DFT results

Q: What does LAK on r2SCAN geometries give for an O atom (neighbours Ga at 1.85 Å (which has 4 O), Ga at 1.89 Å (4 O), Ga at 2.05 Å (5 O); 3.57 Å from the defect) at an O vacancy (charge 0; the missing O was bonded to 2 Ga; nearest metals Ga at 1.3 Å, Ga at 1.6 Å, Ga at 3.0 Å, Ga at 3.5 Å and Ga at 3.7 Å) in amorphous form of Ga2O3 (remark: such values missed their lab check; a learned potential made the glass; includes a lasting rearrangement of the glass)?
A: The C_Q(¹⁷O) is 5.14 MHz and the electric field gradient asymmetry parameter is 0.66.

Task: estimate the DFT-r2SCAN result for an O atom (bonded to 2 In and 1 Ga at 1.82 to 2.17 Å) in non-crystalline In–Ga–Zn oxide with [In]:[Ga]:[Zn] = 2:1:1 (sample 7, generated by quenching, no defect introduced) (remark: such values missed their lab check; a learned potential made the glass).
Answer: C_Q(¹⁷O) 4.86 MHz and electric field gradient asymmetry parameter 0.77

Task: estimate the DFT-r2SCAN result for an O atom (bonded to 2 In and 1 Ga; 3.57 Å from the defect) at interstitial H (charge -1; as H on metal; nearest metals Zn at 1.6 Å, Ga at 1.8 Å, Ga at 2.7 Å, In at 3.1 Å and Ga at 3.3 Å) in amorphous form of InGaZnO4 (remark: such values missed their lab check; a learned potential made the glass; usually not the lowest form at this charge).
Answer: C_Q(¹⁷O) 4.55 MHz and electric field gradient asymmetry parameter 0.18

Task: estimate the HSE06 on r2SCAN geometries result for an O atom (bonded to 2 Ga and 1 Zn at 1.81 to 1.91 Å) in non-crystalline Ga-Zn oxide of metal composition Ga:Zn = 1:1 (sample 1, generated by quenching, no defect introduced) (remark: such values missed their lab check; a learned potential made the glass).
Answer: C_Q(¹⁷O) 5.86 MHz

Task: estimate the HSE06 on r2SCAN geometries result for an O atom (bonded to 2 Ga and 1 Zn; 3.71 Å from the defect) at interstitial H (charge -1; as a hydroxyl; nearest metals Ga at 2.4 Å, Ga at 2.4 Å, Ga at 2.5 Å, Ga at 2.5 Å and Ga at 2.6 Å) in non-crystalline Ga-Zn oxide of metal composition Ga:Zn = 2:1 (remark: such values missed their lab check; a learned potential made the glass; metals trap two of the electrons, and in HSE06 such forms are almost never as stable as charge +1).
Answer: C_Q(¹⁷O) 4.31 MHz

Task: estimate the LAK on r2SCAN geometries result for an O atom (bonded to 1 In and 3 Ga; 1.80 Å from the defect) at an O vacancy holding two H (charge +2; as one H on metal and a hydroxyl; the missing O was bonded to 1 In and 2 Ga; nearest metals Ga at 1.6 Å, In at 2.1 Å, Ga at 2.7 Å, Ga at 3.0 Å and In at 3.2 Å) in non-crystalline In-Ga oxide of metal composition In:Ga = 1:1 (remark: such values missed their lab check; a learned potential made the glass).
Answer: C_Q(¹⁷O) -3.73 MHz

Q: What does LAK on r2SCAN geometries give for an O atom (bonded to 2 In, 1 Ga and 1 Zn; 3.95 Å from the defect) at interstitial H (charge -1; as a hydroxyl; nearest metals Zn at 2.3 Å, Zn at 2.3 Å, Zn at 2.5 Å, In at 2.7 Å and In at 3.1 Å) in non-crystalline In–Ga–Zn oxide with [In]:[Ga]:[Zn] = 4:2:3 (remark: such values missed their lab check; a learned potential made the glass; it may ionize in a larger cell; metals trap two of the electrons, and in HSE06 such forms are almost never as stable as charge +1)?
A: The C_Q(¹⁷O) is 2.69 MHz.

Task: estimate the DFT-r2SCAN result for an O atom (bonded to 3 In and 1 Zn; 3.27 Å from the defect) at an O vacancy (charge +2; the missing O was bonded to 4 In; nearest metals In at 2.1 Å, In at 2.2 Å, In at 2.4 Å, In at 2.8 Å and Zn at 3.0 Å) in non-crystalline In-Zn oxide of metal composition In:Zn = 1:2 (remark: such values missed their lab check; a learned potential made the glass; includes a lasting rearrangement of the glass).
Answer: C_Q(¹⁷O) 2.60 MHz and electric field gradient asymmetry parameter 0.70